Computed values

[r2SCAN+rVV10] Sc2BaSb2 (space group I4/mmm, no. 139): 5p orbital population per Ba atom (occupied states) = 6.0, occupied Ba 5p band center relative to the Fermi level = -14.39 eV, 3d orbital population per Sc atom (occupied states) = 1.9, occupied Sc 3d band center relative to the Fermi level = -1.69 eV, 5s orbital population per Sb atom (occupied states) = 1.7, occupied Sb 5s band center relative to the Fermi level = -9.56 eV
[r2SCAN+rVV10] AgLaBaS3 (space group C2/m, no. 12): 4d orbital population per Ag atom (occupied states) = 9.9, Ag 4d-band center vs. VBM (occupied states) = -3.12 eV, 5p orbital population per Ba atom (occupied states) = 6.0, Ba 5p-band center vs. VBM (occupied states) = -12.21 eV, 5d orbital population per La atom (occupied states) = 1.8, 4f orbital population per La atom (occupied states) = 0.2
[DFT (r2SCAN)] Au4CuTi (space group Pmmm, no. 47): 3d orbital population per Ti atom (occupied states) = 2.9, occupied Ti 3d band center relative to the Fermi level = -2.14 eV, 3d orbital population per Cu atom (occupied states) = 9.8, occupied Cu 3d band center relative to the Fermi level = -2.32 eV, 5d orbital population per Au atom (occupied states) = 9.7, occupied Au 5d band center relative to the Fermi level = -4.81 eV
[DFT (r2SCAN)] Sc2Zr3Sn4 (space group P21/c): 5p orbital population per Sn atom (occupied states) = 3.1, occupied Sn 5p band center relative to the Fermi level = -2.52 eV
[DFT (r2SCAN)] SnSc3CN (space group P-3m1, no. 164): 3d orbital population per Sc atom (occupied states) = 1.7, occupied Sc 3d band center relative to the Fermi level = -2.24 eV, 5s orbital population per Sn atom (occupied states) = 1.5, occupied Sn 5s band center relative to the Fermi level = -7.05 eV, 5p orbital population per Sn atom (occupied states) = 2.9, occupied Sn 5p band center relative to the Fermi level = -2.53 eV
[DFT (r2SCAN)] Pr(HCO2)3 (praseodymium(III) formate) (space group R3m, no. 160): 2p orbital population per O atom (occupied states) = 4.7, O 2p-band center vs. VBM (occupied states) = -2.95 eV
[DFT (r2SCAN)] Ca2Ni3PdP4 (space group P-4m2): 3d orbital population per Ni atom (occupied states) = 8.9, occupied Ni 3d band center relative to the Fermi level = -2.39 eV, 4d orbital population per Pd atom (occupied states) = 9.3, occupied Pd 4d band center relative to the Fermi level = -3.95 eV, 3p orbital population per P atom (occupied states) = 4.0, occupied P 3p band center relative to the Fermi level = -4.21 eV
[DFT (r2SCAN)] Pd6GeSi2 (space group P-62m, no. 189): 3p orbital population per Si atom (occupied states) = 2.7, occupied Si 3p band center relative to the Fermi level = -4.28 eV
[DFT (r2SCAN)] RhRuTiMg (space group F-43m, no. 216): 3d orbital population per Ti atom (occupied states) = 2.7, occupied Ti 3d band center relative to the Fermi level = -2.18 eV, 4d orbital population per Ru atom (occupied states) = 7.7, occupied Ru 4d band center relative to the Fermi level = -1.87 eV, 4d orbital population per Rh atom (occupied states) = 8.5, occupied Rh 4d band center relative to the Fermi level = -2.61 eV
[r2SCAN+rVV10] C10H12MnN6O2Se2 (space group P21/c, no. 14): 2p orbital population per N atom (occupied states) = 3.4, N 2p-band center vs. VBM (occupied states) = -4.98 eV, 1s orbital population per H atom (occupied states) = 0.5, H 1s-band center vs. VBM (occupied states) = -7.50 eV, 4p orbital population per Se atom (occupied states) = 4.3, Se 4p-band center vs. VBM (occupied states) = -2.13 eV
[DFT (r2SCAN)] AlAu3Mg2Gd3 (space group Amm2, no. 38): 5d orbital population per Gd atom (occupied states) = 2.3, occupied Gd 5d band center relative to the Fermi level = -2.24 eV, 4f orbital population per Gd atom (occupied states) = 7.0, occupied Gd 4f band center relative to the Fermi level = -5.63 eV, 5d orbital population per Au atom (occupied states) = 9.6, occupied Au 5d band center relative to the Fermi level = -5.23 eV
[r2SCAN+U] Cu2Ti3NbP6O24 (space group R3, no. 146): 3p orbital population per P atom (occupied states) = 1.0, P 3p-band center vs. VBM (occupied states) = -8.05 eV, 2p orbital population per O atom (occupied states) = 5.0, O 2p-band center vs. VBM (occupied states) = -5.82 eV
[DFT (r2SCAN)] Rh5MnS8 (space group F-43m, no. 216): 3d orbital population per Mn atom (occupied states) = 5.3, Mn 3d-band center vs. VBM (occupied states) = -3.01 eV, 4d orbital population per Rh atom (occupied states) = 7.9, Rh 4d-band center vs. VBM (occupied states) = -2.75 eV, 3p orbital population per S atom (occupied states) = 4.5, S 3p-band center vs. VBM (occupied states) = -4.12 eV
[DFT (r2SCAN)] GaZn5Sc6 (space group Cmmm, no. 65): 3d orbital population per Sc atom (occupied states) = 2.1, occupied Sc 3d band center relative to the Fermi level = -1.63 eV, 3d orbital population per Zn atom (occupied states) = 9.9, occupied Zn 3d band center relative to the Fermi level = -7.28 eV, 4s orbital population per Ga atom (occupied states) = 1.3, occupied Ga 4s band center relative to the Fermi level = -6.58 eV
[DFT (r2SCAN)] Hf6GeAs3P2 (space group C2/m, no. 12): 4s orbital population per As atom (occupied states) = 1.5, occupied As 4s band center relative to the Fermi level = -12.06 eV, 4p orbital population per As atom (occupied states) = 3.8, occupied As 4p band center relative to the Fermi level = -4.03 eV, 3p orbital population per P atom (occupied states) = 3.8, occupied P 3p band center relative to the Fermi level = -4.75 eV
[DFT (r2SCAN)] La2Cu2AsO2Te (space group P4mm): 4s orbital population per As atom (occupied states) = 1.7, occupied As 4s band center relative to the Fermi level = -10.88 eV, 4p orbital population per As atom (occupied states) = 4.1, occupied As 4p band center relative to the Fermi level = -2.67 eV, 2p orbital population per O atom (occupied states) = 4.7, occupied O 2p band center relative to the Fermi level = -3.71 eV
[DFT (r2SCAN)] TiTaZn4 (space group F-43m): 3d orbital population per Ti atom (occupied states) = 3.2, occupied Ti 3d band center relative to the Fermi level = -1.29 eV, 5d orbital population per Ta atom (occupied states) = 4.6, occupied Ta 5d band center relative to the Fermi level = -1.77 eV, 3d orbital population per Zn atom (occupied states) = 9.9, occupied Zn 3d band center relative to the Fermi level = -7.58 eV
[DFT (r2SCAN)] Ga3PdMg2 (space group Pmm2, no. 25): 4d orbital population per Pd atom (occupied states) = 9.4, occupied Pd 4d band center relative to the Fermi level = -3.56 eV, 4s orbital population per Ga atom (occupied states) = 1.2, occupied Ga 4s band center relative to the Fermi level = -6.63 eV, 4p orbital population per Ga atom (occupied states) = 2.6, occupied Ga 4p band center relative to the Fermi level = -3.55 eV
[r2SCAN+rVV10] La3SbTe2 (space group Immm): 5d orbital population per La atom (occupied states) = 2.1, 4f orbital population per La atom (occupied states) = 0.2, occupied La 4f band center relative to the Fermi level = -2.02 eV, 5s orbital population per Sb atom (occupied states) = 1.5, occupied Sb 5s band center relative to the Fermi level = -9.39 eV, 5p orbital population per Sb atom (occupied states) = 3.7
[DFT (r2SCAN)] Al3Zn2Sc3 (space group Cmcm, no. 63): 3d orbital population per Sc atom (occupied states) = 1.9, occupied Sc 3d band center relative to the Fermi level = -1.47 eV, 3d orbital population per Zn atom (occupied states) = 9.9, occupied Zn 3d band center relative to the Fermi level = -7.59 eV, 3p orbital population per Al atom (occupied states) = 2.9, occupied Al 3p band center relative to the Fermi level = -2.50 eV
[DFT (r2SCAN)] AlCrTi2 (space group P4/mmm, no. 123): 3d orbital population per Ti atom (occupied states) = 2.9, occupied Ti 3d band center relative to the Fermi level = -1.59 eV, 3d orbital population per Cr atom (occupied states) = 5.2, occupied Cr 3d band center relative to the Fermi level = -1.41 eV, 3p orbital population per Al atom (occupied states) = 2.5, occupied Al 3p band center relative to the Fermi level = -2.68 eV
[DFT (r2SCAN)] Ti4Eu3NaO12 (space group Pm, no. 6): 2p orbital population per O atom (occupied states) = 4.9, occupied O 2p band center relative to the Fermi level = -4.76 eV
[DFT (r2SCAN)] GaCo3Nd3 (space group Cmcm, no. 63): 4p orbital population per Ga atom (occupied states) = 2.5, occupied Ga 4p band center relative to the Fermi level = -2.41 eV
[r2SCAN+rVV10] CmH2Br (space group R-3m, no. 166): occupation number n_6d per Cm atom = 2.0, occupation number n_5f per Cm atom = 7.1, ε_5f − E_VBM (Cm, occupied states) = -2.74 eV, 1s orbital population per H atom (occupied states) = 1.1, H 1s-band center vs. VBM (occupied states) = -3.47 eV, 4p orbital population per Br atom (occupied states) = 5.2